Simulation summary

Compound	Symmetry	Theory	Intensity reflection coefficient at 450 nm [%]	Intensity reflection coefficient at 550 nm [%]	Intensity reflection coefficient at 633 nm [%]	Intensity reflection coefficient at 650 nm [%]
La3Au2In9	Immm	r2SCAN	59	60	61	61